Simulation summary

At the r²SCAN+rVV10 level, RuAl<sub>12</sub> (Im-3, cubic) shows a volume per atom of 15.9 A^3/atom.
According to DFT-PBEsol, a (0001) film of RuIr2Co2 (about 10 Å thick (on the ordered crystal's own axes), with Cu for the outermost Ir) has an electron work function of 4.63 eV.